Calculated properties

Q: What does r²SCAN with semicore states give for an O atom (bonded to 3 In at 2.09 to 2.18 Å) in amorphous phase of In-Ga-Zn-O with 10:1:1 cation stoichiometry (quenched structure 1, no defects) (remark: such values missed their lab check; a learned potential made the glass)?
A: The ¹⁷O quadrupolar coupling constant C_Q is 4.61 MHz.

Task: estimate the r²SCAN result for an added oxygen atom in amorphous Ru₅₀Ta₅₀ (before zero-point correction, for one supercell, atom in its lowest-energy position 2.04 Å, 2.10 Å, 2.11 Å and 2.13 Å from four nearby Ta atoms) (remark: not checked against measurements; a learned potential made the glass).
Answer: dissolution energy per atom from gaseous triplet O₂ at the most stable site -3.47 eV

Q: What does r²SCAN + T-matrix and Boltzmann transport give for S on a lattice site in Si (1×10²⁰ cm⁻³ of defects in the +2 charge state, neglecting phonon-carrier scattering) (remark: this method missed its lab check on dopants that give free carriers)?
A: The ⟨τ_ph-def⁻¹⟩ at 1 THz (mass difference only) is 0.00053 ns⁻¹, the ⟨τ_ph-def⁻¹⟩ at 1.5 THz (mass difference only) is 0.0029 ns⁻¹, the ⟨τ_ph-def⁻¹⟩ at 2 THz (mass difference only) is 0.010 ns⁻¹, the ⟨τ_ph-def⁻¹⟩ at 3 THz (mass difference only) is 0.088 ns⁻¹, the ⟨τ_ph-def⁻¹⟩ at 4 THz (mass difference only) is 0.63 ns⁻¹ and the ⟨τ_ph-def⁻¹⟩ at 6 THz (mass difference only) is 1.0 ns⁻¹.

Task: estimate the r²SCAN on HSE06 geometries result for the complex formed by a H interstitial defect and a H interstitial defect in corundum (Al₂O₃) (charge +1, spin 1/2, about C1 symmetry, nucleus: O with 1 H at 1.06 Å and 4 Al at 1.91 to 2.15 Å, 2.14 Å from the atom with the most spin) (remark: this charge is never the stable one).
Answer: eQV_zz/h at the ¹⁷O nucleus -4.68 MHz and N↑ − N↓ in the atom's Voronoi cell 0.101 electrons

Task: estimate the rev-vdW-DF2 result for CH3CH2C adsorbed on Al-terminated Al3Ta(110) (remark: this method missed its lab check).
Answer: formation energy (reference species: CH₄(g), H₂(g)) 2.56 eV

Q: What does HSE06 give for the complex formed by a F-for-O substitution and a Sn-for-Hf substitution in baddeleyite-type HfO₂ (global-minimum configuration found for each charge state) (remark: not checked against measurements)?
A: The relaxation volume in charge state -1 with the Fermi level at the valence band maximum is 13.8 Å3, the relaxation volume for q = -1, E_F at the CBM is 13.7 Å3, the sensitivity of the defect formation energy to biaxial tensile strain in the (001) plane, charge state -1, electron chemical potential at the VBM is -221 meV/% and the formation energy change per unit tensile strain under [100] uniaxial stress, q = -1, E_F at the valence band maximum is -120 meV/%.

Task: estimate the r²SCAN result for an extra Y atom in amorphous W2N (relaxed from the largest voids, mean over sites) (remark: this method missed its lab check; a learned potential made the glass; a lower path may be missing; the glass settled further at some sites; single hops understate the barrier to diffusion).
Answer: E_m of the easiest single hop 2.58 eV and insertion energy at the transition state of the easiest hop, with respect to bulk Y 0.90 eV

Q: What does rev-vdW-DF2 give for an ordered monolayer of the phosphonic acid C12H27O3P (R-PO(OH)2 → RPO3H* + ½ H2, R = dodecyl) on clean Ta(110) single-crystal surface (3.72 molecules/nm², 2 per cell) (remark: this kind of calculation missed its lab check; such tilts were far too large)?
A: The mean tilt angle θ of the tails relative to the surface normal is 49 deg.

Task: estimate the HSE06 result for an O vacancy with added NH near the interface of amorphous SiO₂ on amorphous InGaZnO₄ (z = 5.6 Å into amorphous SiO₂, with z = 0 at interface 1) (remark: one site in one model; this method missed its lab check).
Answer: isotropic part of the 14N hyperfine tensor at the atom with the largest spin, charge state +1 26.6 MHz

Task: estimate the scalar-relativistic ωB97M-V result for a free pair of neutral xenon and iridium atoms (lowest state found, referenced to the free atoms) (remark: not checked against measurements; lacks spin-orbit coupling, which matters here).
Answer: pair potential V(r) at r = 1.2 Å 139.7 eV, pair potential V(r) at r = 1.3 Å 90.77 eV, pair potential V(r) at r = 1.4 Å 58.80 eV, pair potential V(r) at r = 1.5 Å 38.13 eV, pair potential V(r) at r = 1.6 Å 24.67 eV and pair potential V(r) at r = 1.8 Å 9.998 eV

Task: estimate the PBEsol result for Pca2₁ HfO₂ with 12.5% Ti on the cation sites (unstressed, disorder represented by a single Hf₂₈Ti₄O₆₄ quasirandom cell).
Answer: ⟨ε^S⟩, static relative permittivity 26.8, static k value along the long a-axis at fixed strain 23.5, b-axis static k value at fixed strain 29.8 and low-frequency dielectric constant along [001], the polar axis, at constant strain 27.2

Task: estimate the ωB97X-D3(BJ) result for gaseous TeH(vinyl) (name: hydrido(vinyl)tellurium).
Answer: Hirshfeld charge of the tellurium atom 0.07 e, Hirshfeld atomic charge of the terminal H on the Te centre 0.00 e and Hirshfeld group charge q(CH=CH₂) -0.07 e